Simulation summary

formula  case  theory  remark  result
layered hexagonal phase of ZnO with a magnesium cation fraction of 8.33%, constrained to stay flat  zero pressure, one Zn44Mg4O48 SQS  r²SCAN+rVV10  -  mean net Bader charge of Zn 1.31 e; mean net Bader charge of Mg 1.74 e; mean net Bader charge of O -1.34 e
isolated neutral Sc–Au diatomic system  classical trajectories on the repulsive branch of the lowest potential curve found, at the stated c.m. energy  scalar-relativistic MP2  not checked against measurements  momentum transfer cross-section σmt at a collision energy of 100 eV 4.34 Å²
gaseous Ga(NMe3)  name: (trimethylamine)gallium  CCSD(T)//ωB97X-D3(BJ)  not checked against measurements  IE_v 4.77 eV; adiabatic IE 4.70 eV
a-InGaZnO4 surface, OH coverage 6.9 nm⁻²  reaction O-AlMe2* + H2O → O-AlMe(OH)* + CH4 (co-reactant's ligand exchange; following O-H* + AlMe3 → O-AlMe2* + CH4; the grafted Al is bonded to one O and one OH of the surface), A = 1.16 nm² per surface cell  r²SCAN+rVV10  one patch of a glass that a learned potential made; other bonds change too  net charge of the reacting Al atom from Bader analysis of the transition state 2.49 e; net charge of the reacting C atom from Bader analysis of the transition state -0.64 e